Simulation summary

## rhombohedral perovskite LaNiO$_3$, +2.4% axial strain along [1-100] at fixed cross-section
PBEsol+DMFT results
largest lasting magnetic moment of any d shell in the paramagnetic regime: 0.574 μ_B
maximum instantaneous local moment of a d shell: 1.359 μ_B
quasiparticle mass enhancement factor m*/m$_b$: 2.728

## CoFO (space group P4$_1$2$_1$2)
OFR2 results
remark: not the ground state
net spin moment: 0.67 μB/atom

## AuF$_6$Zr (space group Fm-3m)
PET-MAD-S 1.6 (machine-learned potential) results
elastic stiffness coefficient c$_{11}$: -83.55 GPa
elastic stiffness coefficient c$_{12}$: 153.2 GPa
elastic stiffness coefficient c$_{44}$: 0.03 GPa

## Au$_2$InSn (space group R-3m)
HSE06 results
remark: doubtful: it includes the strain energy of another functional's geometry
total energy with respect to the Pmmn structure: 104.4 meV per atom

## CoFe$_2$Ir$_7$Ni$_2$ (space group Cmm2)
HSE06 results
DOS within ~0.4 eV of E$_F$: 0.551 states/eV per atom
spin polarization around the Fermi energy: 4.28 %
largest atomic spin magnetic moment: 3.568 μ_B

## Co$_2$Fe$_3$Mn$_6$Ni (space group Cm), Cm-ordered, unlike-pair fraction 33%
PBEsol results
DOS within ~0.4 eV of E$_F$: 1.320 states/eV per atom
E − E(Cm order, 67% unlike pairs): -0.362 meV per atom

## AlKSe$_2$ (space group I4/mcm), +1.2% (001) biaxial strain
HLE17 results
electron effective mass m*: 0.30 mₑ

## AlBaFO$_4$Sr$_2$ (space group I4/mcm)
PBEsol results
computed lowest direct band-gap energy E$_{dir}$: 4.620 eV

## AlAuZn$_2$ (space group P4/mmm)
MACE-MPA-0 (machine-learned potential) results
G$_{VRH}$: 14.43 GPa
polycrystalline Young's modulus (Hill): 40.82 GPa
elastic stiffness coefficient c$_{11}$: 97.61 GPa
elastic stiffness coefficient c$_{12}$: 69.04 GPa
elastic stiffness coefficient c$_{13}$: 66.46 GPa
elastic stiffness coefficient c$_{33}$: 117.2 GPa

## CuGa$_2$Rh$_4$Zn (space group I4mm)
PET-MAD-S 1.6 (machine-learned potential) results
bulk modulus K: 187 GPa

## Mo$_2$O$_6$TaTi (space group R3)
r2SCAN results
remark: doubtful: a missing or small moment may come from starting with too little spin, or none
volume: 10.9 A^3/atom

## Hf$_2$Ir$_3$MoTi$_2$ (space group I-4m2), +1% (001) biaxial strain
LAK results
remark: doubtful: the average over energy may be far from the value at the Fermi level itself, and can even change the other way
DOS within ~0.2 eV of E$_F$: 0.402 states/eV per atom

## Al$_4$NiPtRu$_2$ (space group P4mm)
LDA results
computed energy gap: 0.00 eV

## BaCaTaNbO6 (space group F-43m)
PBEsol+DMFT results
largest lasting magnetic moment of any d shell in the paramagnetic regime: 0.289 μ_B
maximum instantaneous local moment of a d shell: 1.565 μ_B
quasiparticle mass enhancement factor m*/m$_b$: 1.243

## AsCs$_2$Mg$_4$Rb$_2$Sb$_3$ (space group I4mm)
HISS results
volume: 34.1 A^3/atom

## AsGa$_6$P$_2$Sb$_3$ (space group P3m1), +1% (0001) biaxial strain
r2SCAN results
volume: 25.3 A^3/atom